When C16H17N3O4 (space group P-1) is calculated with hybrid DFT (HSE06), the calculated band gap is 2.60 eV.
When Ac2NBr3 (space group Ibam) is calculated with r2SCAN+rVV10, the mean Bader charge (Ac) is 2.09 e, the mean Bader charge (N) is -1.85 e and the mean Bader charge (Br) is -0.78 e.
When Na2Sr3Cl8 (space group C2/m) is calculated with r2SCAN+rVV10 shifted to the HSE06 gap, the onset of direct absorption at 1 per μm is 6.64 eV, the calculated onset above band gap is 0.10 eV, the onset of direct absorption at 10 per μm is 7.38 eV, the direct absorption at 589 nm is 0.00 per μm and the efficiency of an ideal solar cell 0.5 μm thick by direct absorption is 0.0 %.
When TiMo2S4 (space group C2/m) is calculated with DFT (r2SCAN), the nearest neighbours (Mo–S) is 2.36 Å and the nearest neighbours (Ti–S) is 2.49 Å.